Simulation summary

| Crystal | Symmetry | Case | Theory | Result |
|---|---|---|---|---|
| Ir2AuZn4 | Cmmm, orthorhombic | - | LDA | density of states within about 0.4 eV of the Fermi energy 0.298 states/eV per atom |
| YPd2Al | P6_3/mmc, hexagonal | neutral Y_Al, 32-atom supercell | PBEsol | density of states within about 0.4 eV of the Fermi energy 0.539 states/eV per atom |
| CuAl2O4 | I4_1/amd, tetragonal | Cd_Cu, substitution level 1/4 | SCAN+rVV10 | density of states within about 0.4 eV of the Fermi energy 0.199 states/eV per atom; spin polarization around the Fermi energy -96.49 %; total magnetization of the cell 3 μB; largest single-site spin moment (m_max) 0.766 μB |
| SrCa2Pd2 | P4/mbm | neutral Pd vacancy, 30-atom cell | r2SCAN | density of states within about 0.4 eV of the Fermi energy 0.460 states/eV per atom |
| HfFeB4 | Cmmm | - | r2SCAN | density of states within about 0.4 eV of the Fermi energy 0.301 states/eV per atom |
| TaPt9Cu2 | P4/mmm, tetragonal | Nb_Ta, substitution level 1/4 | N12 | density of states within about 0.4 eV of the Fermi energy 0.868 states/eV per atom |
| YNi4SnAl2 | C2/m, monoclinic | - | r2SCAN | density of states within about 0.4 eV of the Fermi energy 0.624 states/eV per atom |
| B2 RuAl | Pm-3m, cubic | - | MS0 | density of states within about 0.4 eV of the Fermi energy 0.734 states/eV per atom |